Calculated properties

Compound; Space group; System; Functional; Remark; Result
As1 Cs2 F6 Rb1; Fm-3m; (110) surface, 6.6 Å film; hybrid DFT (HSE06); -; VBM depth below vacuum 6.06 eV
Ba1 Pd2 Sb1 Sn1; P2₁/m; (010) surface, 4.7 Å film; DFT (r2SCAN); -; density of electronic states g(E) within roughly 0.2 eV on either side of the Fermi level 0.713 states/eV per atom
Mg1 O4 Si1 Zn1; C2/m; neutral missing Si atom (VSi), 28-atom cell, from the pure elements; DFT (LDA); doubtful: it includes the strain energy of another functional's geometry; formation energy E_f 14.14 eV
spinel nickel germanate; -; Zn substituting for Ge (ZnGe), 1 in 4; PBEsol+DMFT; -; "largest long-lived d-shell local moment in the paramagnetic state 1.848 μB; largest instantaneous d-electron local moment 1.894 μB"
Hf2 Sb1; I4/mmm; Cd substituting for Sb (CdSb), 1 in 16; HSE12s; -; density of electronic states g(E) within roughly 0.4 eV on either side of the Fermi level 0.581 states/eV per atom
IrAuSn4; P4/mmm; (101) surface, 15.0 Å film; OFR2; doubtful: it includes the strain energy of another functional's geometry; surface energy 0.60 J m-2
TiCu2Ge; P4/mmm; Si substituting for Ge, 25% Si; LDA (VWN); -; density of electronic states g(E) within roughly 0.4 eV on either side of the Fermi level 0.582 states/eV per atom
Co4 Ga1 Ge3 Y2; P-4m2; In substituting for Ga (InGa), 1 in 4; DFT-PBEsol; -; density of electronic states g(E) within roughly 0.4 eV on either side of the Fermi level 0.775 states/eV per atom
Tl2Pb2Se3; C2/m; -; DFT (r2SCAN); -; electron effective mass m* 0.19 m_e
Cu1 La1 Mg1 P2; P3m1; Sb substituting for Mg (SbMg), 1 in 6; revPBE0; -; "computed widest gap in the density of states around EF 0.488 eV; computed energy gap between occupied and unoccupied states 0.000 eV"
ordered Ti₂HfIr₂CoAl₁.₅Ga₀.₅; Fmm2; -; hybrid DFT (HSE06); -; "density of electronic states g(E) within roughly 0.4 eV on either side of the Fermi level 0.365 states/eV per atom; excess enthalpy over a mechanical mixture of P-4m2 Ti₂HfIr₂CoAl₂ and P-4m2 Ti₂HfIr₂CoGa₂ -0.427 meV atom⁻¹"
Pt1 S5 Se5 Sn4; Cm; 2D sheet, 2 layers; optB88-vdW; doubtful; electron affinity (EA) 5.20 eV
Mn1 Pt2 Zr1; -; (100)-oriented film, about 8 Å thick, with Ti for the outermost Mn; DFT-PBEsol; doubtful; net spin moment 0.27 μB per atom
Al4 Ir1 Ni2 Pt1; Cm; Pd substituting for Ni (PdNi) (next to 8 Al, 4 Ir, 1 Ni and 1 Pt), 1 in 8; DFT-PBEsol; -; energy of substitution -0.40 eV
Ag1 Bi1 F2 S1; Cmcm; (100) surface, 7.6 Å film; HSE03; -; electron affinity (EA) 3.07 eV
Ag1 La1 Se1 Te1; P2₁/c; -; DFT (r2SCAN); -; "computed widest gap in the density of states around EF 0.954 eV; computed energy gap between occupied and unoccupied states 0.954 eV"